| Crystal | System | Theory | Remark | Gibbs energy of the sixth intermediate relative to the separated reactants (with the bond whole and a new group other than water on the metal after the oxidant has split, 25 °C) [kJ/mol] | Gibbs energy of the seventh transition state relative to the separated reactants (Cd-O forms and Cd-Te breaks, 25 °C) [kJ/mol] | Relative free energy of the product complex (PC) at 25 °C, with the sum of the isolated reactants set to zero [kJ mol⁻¹] |
|---|---|---|---|---|---|---|
| the aqueous oxidation of the Cd-Te bond of Cd(OH)(H2O)2-TeH (a cluster model of CdTe) by H2O2 | 3 further explicit waters, etchant at 1 mol/L, multistep oxidation | r2SCAN-D4/SMD//B3LYP-D4 | this method missed its lab check; a structure keeps a stray imaginary mode; includes the metal's uptake of water; the metal may hold too few waters | -205.3 | -173.3 | -178.5 |